Simulation summary

| Formula | System | Method | Remark | Result |
|---|---|---|---|---|
| the aqueous cleavage of the Si-Ge bond of SiH(GeH3)2-GeH3 (a cluster model of SiGe) by OH⁻ with N(CH3)4⁺ | 3 further explicit waters, etchant at 1 mol/L, its parts already together, associative path | ωB97M-V/SMD//B3LYP-D4 | this method missed its lab check; the change with temperature is unreliable; ωB97M-V's barriers for Ge and SiGe are far above those from measured etch rates | Gibbs free energy of activation ΔG‡ at 80 °C for the greatest climb from the reactants or any previously reached minimum 58.4 kJ/mol; log10 of the Eyring rate constant per bond (s⁻¹) at 80 °C and 1 M preassociated etchant 4.2 |
| Ru-site Sb in amorphous Ru₈₀P₂₀ | average over sites | r2SCAN meta-GGA | not checked against measurements; a learned potential made the glass; sites were chosen for an easy hop of the host's atom | Eb(solute–V_Ru), neighbouring pair, positive for attraction 0.60 eV |